First-principles data

With r2SCAN+rVV10, we obtain for an antimony dopant on a niobium site in lithium niobite (LiNbO2) (1 out of 8) a substitutional energy of 6.74 eV. Calculations on a neutral vacant lanthanum site (next to 1 Ag and 1 O) in tetragonal La4Ag2O [I4/mmm, No. 139] (relative to the pure elements, supercell of 35 atoms) with PET-MAD-S 1.6 (machine-learned potential) yield a defect formation enthalpy ΔHf of 1.94 eV. With GGA-PBEsol, we obtain for neutral antisite lanthanum on the calcium sublattice in tetragonal CaLa4Te5 [I4/mmm, No. 139] (50-atom host supercell) a D(E) averaged from about 0.4 eV below to about 0.4 eV above EF of 0.618 states/eV per atom. With r2SCAN+SOC, we obtain for monoclinic Sc2CrF8 [C2/m, No. 12] a total magnetic moment per atom of 0.36 Bohr magnetons per atom. With HSE, we obtain for the trigonal HgZn2Se2Te (11-20) surface [P3m1, No. 156] (6.3 Å thick film) an EA of 3.84 eV. With GGA-PBEsol, we obtain for rhombohedral YTi2Ni9 [R-3m, No. 166] a bulk modulus B of 189 GPa. With vdW-DF-cx, we obtain for a neutral Ba vacancy in Ba2Mg17 [R-3m] (38-atom cell) a D(E) averaged from about 0.4 eV below to about 0.4 eV above EF of 0.505 states/eV per atom. With r²SCAN, we obtain for a nickel dopant on a gold site (site 2 of 2) in orthorhombic Tl2Au4S3 [Pmmn, No. 59] (1 out of 16) a net spin magnetization integrated over the cell of 1 μ_B and a maximum local spin moment of 0.801 μ_B. Calculations on Co2Ag2Cu [C2/m] with GGA-PBEsol yield a D(E) averaged from about 0.2 eV below to about 0.2 eV above EF of 1.121 states/eV per atom, a spin polarisation of the electronic states near the Fermi level of -73.56 % and a maximum local spin moment of 1.697 μ_B. With HSE, we obtain for monoclinic Cs3KAg2Sb2 [Pm, No. 6] a calculated energy gap of 1.64 eV. With MACE-MPA-0 (machine-learned potential), we obtain for a neutral W vacancy in WCo2Pt [I-4m2] (36-atom cell, from the pure elements) a defect formation enthalpy ΔHf of 2.27 eV. With PBEsol+D3(BJ), we obtain for the orthorhombic diindium trisulfide (1 0 0) surface [Imm2, No. 44] (11.8 Å thick film) an EA of 4.63 eV. With HSE, we obtain for monoclinic Na3LiO4 [Cm, No. 8] (remark: doubtful: the cell and its end members may not have kept one structure) a ΔE_mix vs. C2/m LiO and C2/m NaO of 41.91 meV atom⁻¹. Calculations on P substituting for O (2-fold site) in α-V2O5 [Pmmn] (5% P) with r²SCAN yield an a-axis lattice constant of 3.576 Å, a cell parameter along the b axis of 11.86 Å, a unit-cell parameter c of 4.261 Å, an average bond length at the dopant site (2 nearest neighbors) of 2.368 Å and a volumetric strain based on volume per atom of 2.820 %. Calculations on a tantalum dopant on a hafnium site (site 1 of 2) in monoclinic Hf2TiNbSi8 [Pm, No. 6] (1 out of 4) with r²SCAN yield an a-axis lattice constant of 7.165 Å, a cell parameter along the b axis of 3.605 Å, a unit-cell parameter c of 7.283 Å, an average bond length at the dopant site (10 nearest neighbors) of 2.742 Å and a volumetric strain based on volume per atom of -1.090 %. With r²SCAN, we obtain for the rhombohedral HfZrCS (11-20) surface [R3m, No. 160] (6.7 Å thick film) a γ_surf of 2.42 J m-2.